| Formula | Symmetry | Functional | Result |
|---|---|---|---|
| σ-Ni2P2O7 | P21/c | r2SCAN+U | electron mass (at 5° from [101]) 7.5 m_e; electron mass (at 3° from [10−1]) 18 m_e |
| Li3AuO2 | P42/mnm | r2SCAN | electron mass (in the ab plane) 2.3 m_e; electron mass (along c) 0.66 m_e |
| Zn3GeF8 | Cm, no. 8 | r2SCAN | electron mass (along b) 0.75 m_e; electron mass (at 8° from a) 0.92 m_e; electron mass (at 8° from the normal to the ab plane) 4.6 m_e |
| NaVO2(IO3)2·H2O | P21, no. 4 | r2SCAN+rVV10 | electron mass (along c) 2.9 m_e; electron mass (along b) 4.0 m_e |
| Hf2ON2 | P21/c, no. 14 | r2SCAN | electron mass (at 20° from [101]) 0.46 m_e; electron mass (along b) 0.55 m_e; electron mass (at 18° from [10−1]) 2.1 m_e |
| BaPbF6 | R-3, no. 148 | r2SCAN | electron mass (in the ab plane) 0.88 m_e; electron mass (along c) 0.80 m_e |
| VO2 | Pnma, no. 62 | r2SCAN+U | electron mass (along b) 2.4 m_e; electron mass (along c) 5.2 m_e; electron mass (along a) 10 m_e |
| Cs2Se2O5 | Cm, no. 8 | r2SCAN+rVV10 | electron mass (at 19° from [101]) 1.2 m_e; electron mass (at 17° from [10−1]) 3.1 m_e; electron mass (along b) 41 m_e |
| NH4(HF)4F | I41/a, no. 88 | r2SCAN+rVV10 | electron mass (in the ab plane) 0.62 m_e; electron mass (along c) 0.63 m_e |
| BiSbSeBr | R-3m, no. 166 | r2SCAN+rVV10 | electron mass (in the ab plane) 0.20 m_e; electron mass (along c) 0.68 m_e |
| CuRhS2 | R-3m, no. 166 | r2SCAN | electron mass (in the ab plane) 0.38 m_e; electron mass (along c) 0.31 m_e |
| Ag3BO3 | R-3c, no. 167 | r2SCAN | electron mass (in the ab plane) 0.55 m_e; electron mass (along c) 0.72 m_e |
| Ca10InNb5O24 | P1, no. 1 | r2SCAN | electron mass (at 11° from [1−10]) 1.2 m_e; electron mass (at 11° from [110]) 2.0 m_e |
| C14H26NiO6 | P-1, no. 2 | r2SCAN+rVV10 | electron mass (at 25° from a) 12 m_e; electron mass (at 19° from [1−10]) 27 m_e |
| KTlCr2O8 | P-3, no. 147 | r2SCAN | electron mass (in the ab plane) 1.9 m_e; electron mass (along c) 5.3 m_e |
| Li3CuSe2 | Ibam, no. 72 | r2SCAN | electron mass (along a) 0.35 m_e; electron mass (along c) 0.37 m_e; electron mass (along b) 0.43 m_e |